First-principles data

Within ωB97M-V//ωB97X-D3(BJ), gaseous Ir(OAc)2 (name: bis(acetato)iridium) is found to have an Ir 5d character of the excess-electron orbital in the relaxed anion of 94 %, an O 2p character of the excess-electron orbital in the relaxed anion of 5 % and an rms radius of the added electron's orbital at the anion equilibrium geometry of 1.1 Å.
Within ωB97M-V//ωB97X-D3(BJ), gaseous IrI(CO)2 (name: dicarbonyliodoiridium) is found to have an Ir 5d character of the excess-electron orbital in the relaxed anion of 38 %, a C 2p character of the excess-electron orbital in the relaxed anion of 18 %, a C 2s character of the excess-electron orbital in the relaxed anion of 15 %, an I 5p character of the excess-electron orbital in the relaxed anion of 11 %, an O 2p character of the excess-electron orbital in the relaxed anion of 8 % and a fraction of the relaxed anion's excess-electron orbital outside the occupied free-atom shells of 10 %.
Within ωB97M-V//ωB97X-D3(BJ), gaseous IrCl3Br (name: bromotrichloroiridium) is found to have an Ir 5d character of the excess-electron orbital in the relaxed anion of 64 %, a Cl 3p character of the excess-electron orbital in the relaxed anion of 26 %, a Br 4p character of the excess-electron orbital in the relaxed anion of 9 % and an rms radius of the added electron's orbital at the anion equilibrium geometry of 1.8 Å.
Within ωB97M-V//ωB97X-D3(BJ), gaseous Ir(C2H4) (name: (ethylene)iridium) (remark: a ground state's spin is unsure; spin-contaminated) is found to have an Ir 5d character of the excess-electron orbital in the relaxed anion of 98 % and an rms radius of the added electron's orbital at the anion equilibrium geometry of 1.1 Å.
Within ωB97M-V//ωB97X-D3(BJ), gaseous IrCl4 (name: iridium tetrachloride) is found to have an Ir 5d character of the excess-electron orbital in the relaxed anion of 64 %, a Cl 3p character of the excess-electron orbital in the relaxed anion of 35 % and an rms radius of the added electron's orbital at the anion equilibrium geometry of 1.8 Å.
gaseous Ir(O2CH)3 (name: tris(formato)iridium) was studied in ωB97M-V//ωB97X-D3(BJ), where its Ir 5d character of the excess-electron orbital in the relaxed anion equals 81 %, its O 2p character of the excess-electron orbital in the relaxed anion equals 14 % and its rms radius of the added electron's orbital at the anion equilibrium geometry equals 1.4 Å.
gaseous IrHF2 (name: difluorohydridoiridium) was studied in ωB97M-V//ωB97X-D3(BJ), where its Ir 5d character of the excess-electron orbital in the relaxed anion equals 80 %, its F 2p character of the excess-electron orbital in the relaxed anion equals 14 %, its Ir 6s character of the excess-electron orbital in the relaxed anion equals 5 % and its rms radius of the added electron's orbital at the anion equilibrium geometry equals 1.3 Å.
gaseous IrCp(PMe3) (name: (cyclopentadienyl)(trimethylphosphine)iridium) was studied in ωB97M-V//ωB97X-D3(BJ), where its Ir 5d character of the excess-electron orbital in the relaxed anion equals 58 %, its C 2p character of the excess-electron orbital in the relaxed anion equals 28 %, its P 3p character of the excess-electron orbital in the relaxed anion equals 6 %, its fraction of the relaxed anion's excess-electron orbital outside the occupied free-atom shells equals 6 % and its rms radius of the added electron's orbital at the anion equilibrium geometry equals 1.9 Å.
gaseous IrF5 (name: iridium pentafluoride) was studied in ωB97M-V//ωB97X-D3(BJ), where its Ir 5d character of the excess-electron orbital in the relaxed anion equals 66 %, its F 2p character of the excess-electron orbital in the relaxed anion equals 33 % and its rms radius of the added electron's orbital at the anion equilibrium geometry equals 1.4 Å.
Within ωB97M-V//ωB97X-D3(BJ), gaseous IrCl2Br2 (name: dibromodichloroiridium) is found to have an Ir 5d character of the excess-electron orbital in the relaxed anion of 64 %, a Br 4p character of the excess-electron orbital in the relaxed anion of 18 %, a Cl 3p character of the excess-electron orbital in the relaxed anion of 17 % and an rms radius of the added electron's orbital at the anion equilibrium geometry of 1.8 Å.
gaseous IrF3(OH) (name: trifluoro(hydroxo)iridium) was studied in ωB97M-V//ωB97X-D3(BJ), where its Ir 5d character of the excess-electron orbital in the relaxed anion equals 76 %, its F 2p character of the excess-electron orbital in the relaxed anion equals 21 % and its rms radius of the added electron's orbital at the anion equilibrium geometry equals 1.3 Å.
Within ωB97M-V//ωB97X-D3(BJ), gaseous IrF3(NH2) (name: amidotrifluoroiridium) is found to have an Ir 5d character of the excess-electron orbital in the relaxed anion of 73 %, a F 2p character of the excess-electron orbital in the relaxed anion of 23 % and an rms radius of the added electron's orbital at the anion equilibrium geometry of 1.4 Å.